AuGa2Mg6 (space group P-62m); r2SCAN, for the best-conducting or the mean polarisation; energy of the lowest plasmon for the best-conducting or the mean polarisation 11.35 eV
CuIn5S8 (space group F-43m); r2SCAN+rVV10; magnetic moment 0.00 μB per atom